{"formula": "single Cs atom on S-deficient freestanding monolayer 1T-HfS2, one S atom removed from the top surface", "case": "at the highest point of the minimum-energy path through the sheet", "xc": "r2SCAN+rVV10", "remark": "the spin state depends on the k-mesh", "Hirshfeld moment of Cs [μB]": 0.00, "net spin moment [μB]": 1}